Computed values

## pyrite-type FeTe2, (001) surface plane, d_slab = 6.2 Å
DFT-PBEsol results
CBM depth below vacuum: 4.60 eV

## BaLaFeO4 (space group I4mm, #107), (100) surface plane, d_slab = 3.8 Å
hybrid DFT (HSE06) results
CBM depth below vacuum: 1.73 eV

## MgPbSnSe3 (space group P3m1, #156), (11-20) surface plane, d_slab = 10.3 Å
DFT (LDA) results
CBM depth below vacuum: 4.14 eV

## RhPoBr (space group C2/m, #12), free-standing 2D crystal, 1-layer slab
r²SCAN+rVV10 results
CBM depth below vacuum: 3.95 eV